Compound, Space group, System, Method, Remark, Highest stable charge state [e]
cristobalite-like GeSe2, "I-42d, No. 122", substitutional Sr on the Ge site, DD-RSH-CAM, a charge may not be stable; a further charge may be stable, 4